## GdAg2 [Imma]
r²SCAN+rVV10 results
net magnetic moment μ: 2.56 μB per atom